## Cu2Eu3NP2 (space group R-3m, rhombohedral)
r2SCAN meta-GGA results
formation energy: -1.01 eV atom⁻¹

## BeSi2Tb (space group Cmcm, orthorhombic)
DFT (PBE) results
volume per atom: 16.5 A^3/atom